Fe3Cr7O16 (P1, #1) by r2SCAN+U => formation energy -2.08 eV atom⁻¹
Ba(SCN)2 (C2/c, #15) by r2SCAN => formation energy -0.59 eV atom⁻¹
Y4Rh4Si7 (Cmcm, #63) by r2SCAN => formation energy -1.02 eV atom⁻¹
Cd4SnBi4 (I-4, #82) by r2SCAN => formation energy 0.13 eV atom⁻¹